DFT results

| Formula | Symmetry | Case | Method | Remark | Result |
|---|---|---|---|---|---|
| one Cl atom replacing one O atom in a-InGaZnO4 | - | averaged over sites, Fermi level at E_C, chemical potentials from ½Cl2 and ½O2 | DD-PBE0 | a learned potential made the glass; not checked against measurements; some of its traps are shallow in r2SCAN, and may ionise in a larger cell | energy of formation for charge state -1 2.79 eV |
| TiC(001)/P4mm-KNbO3(001)/TiC(001) capacitor under short-circuit boundary conditions | - | 16 cation planes thick, ending in NbO2 below and KO above, rock-salt TiC strained to fit the film, abrupt single-domain model | PBEsol on r2SCAN+rVV10 geometries | not checked against measurements; the electrode is strained by up to 8.1%; sensitive to the k-mesh; carriers spilled into the film in r2SCAN+rVV10, so barriers and fields reflect a pinned band edge, not the interface; such voltages were far off in lab checks, mostly with the wrong sign | internal bias voltage at zero displacement field (top minus bottom electron barrier height) 0.13 V |
| free-standing (001) slab of polar orthorhombic (Pca21) Hf0.5Zr0.5O2 with 6 cation layers | - | polar along c, alternating Hf/Zr cation planes, 26 Å² surface cell with 1 H2O added per face, faces named after the polarization direction as cut | r2SCAN+rVV10 | not checked against measurements; the film left that phase as it relaxed, and what it became depends on the search | slab energy in excess of the bulk crystal and free H2O at 0 K, divided by the total area of both surfaces 0.728 J/m²; energy measured from the monoclinic (P21/c) bulk and a reservoir of free H2O at 0 K 239.6 meV per cation |
| ferroelectric LiTaO3 | R3c | In on Ta's site | HSE06 | - | nearest-neighbour distance d_NN of In (neighbour: O), charge +4 1.99 Å; Δr(In) from the lattice site, q = +4 0.50 Å; nearest-neighbour distance d_NN of In (neighbour: O), charge +3 2.01 Å; Δr(In) from the lattice site, q = +3 0.39 Å; nearest-neighbour distance d_NN of In (neighbour: O), charge +2 2.01 Å; Δr(In) from the lattice site, q = +2 0.15 Å |
| InAs:Mg (F-43m, N_Mg = 2.8×10²⁰ cm⁻³, 1.56% of In sites) | - | without spin-orbit coupling, r2SCAN+rVV10 cell size and shape kept as before doping, periodically spaced neutral dopants | TASK on r2SCAN geometries | not checked against measurements | VBM position above E_F 0.116 eV; distance of the Fermi level below the bottom of the conduction band 0.810 eV |
| clean molybdenum (110) surface | - | dicarbonyl(methylcyclopentadienyl)(nitrosyl)molybdenum adsorbed on a full inhibitor layer of acetylacetone (enol) (bound by Hacac → C5H7O2* + ½ H2; 3.3 per nm²), less one molecule per cell,, 1.54 nm² slab cell, gas phase at 10 Pa | transition-state theory on rev-vdW-DF2//r2SCAN+rVV10 | not checked against measurements; with estimated vibrations | log10 of the fractional coverage of physisorbed or chemisorbed intact molecules in equilibrium with the gas at 250 °C, not counting reactions -9.8 |
| a regular Hf-O bond near the interface of amorphous HfO2 on amorphous InGaZn4O7 | - | 0.9 Å into the amorphous HfO2 from interface 1, total charge 0, reaction: Hf-O + H2 → Hf-H + H-O | r²SCAN | one path at one site in one model; the reactants have a lower arrangement; not checked against measurements | E_a,fwd 0.22 eV; E_FS − E_IS -0.59 eV |
| Ru_Al at the Σ5 (310)[001] STGB of CsCl-type RhAl | - | substitutional at an Al site 1.9 Å from the GB plane, one solute per 0.84 nm² | r²SCAN | not checked against measurements; a lower, rearranged form isn't counted | E_seg relative to a substitutional site in bulk RhAl (negative if bound) -0.53 eV |
| gas-phase electron–RhH(CO)4 collision process yielding the Rh(CO)4⁺ fragment ion, a neutral H atom and 2 free electrons | - | - | B2GP-PLYP-D3(BJ)//ωB97X-D3(BJ) | not checked against measurements | thermochemical threshold at 0 K 9.62 eV |
| Si(111), with one F on each top Si atom | - | etch step (*Si)SiF3 + HCl(g) → *SiH + SiClF3(g) (HCl breaking the last Si-Si back bond; once the site has reacted with 2 F2), 1.15 nm² cell | r2SCAN+rVV10 | this method missed its lab check on barriers; a lower path may exist; an adsorbed atom starts beneath the surface; other bonds change too | barrier height ΔE‡ above the adsorbed pre-reaction complex 1.57 eV; relative TS energy (separated reactants = 0) 1.45 eV; overall E_a (max. rise from any state to a later one, incl. desorption) 1.57 eV |
| HCl adsorbed on Si-terminated hexagonal MoSi2(10-11) | - | - | optB88-vdW//rev-vdW-DF2 | the same calculation in rev-vdW-DF2 missed its lab check on binding energies; some starts fell apart, so it may be short-lived | harmonic ΔG_ads at 200 °C, 10 Pa 0.66 eV; harmonic ΔG_ads at 300 °C, 10 Pa 0.85 eV; harmonic ΔG_ads at 400 °C, 10 Pa 1.04 eV |
| Al(C2H5)F(ads) → Al(C2H5)(ads) + F(ads) on IrAl(110) with mixed Al/Ir termination | - | - | optB88-vdW//rev-vdW-DF2 | this method puts whole depositions too far uphill | reaction energy with each species adsorbed separately 0.85 eV |